rev-vdW-DF2 predicts that the NH3 + Cl → NH2 + HCl reaction with all species adsorbed on Mo(110) (remark: not checked against measurements) has a ΔE_rxn (species adsorbed separately) of 1.66 eV.

rev-vdW-DF2 predicts that the reaction acac* + HI* → Hacac* + I* on Ru(0001) (Hacac: acetylacetone (enol), acac: acetylacetonate) (remark: not checked against measurements) has a ΔE_rxn (species adsorbed separately) of -1.83 eV.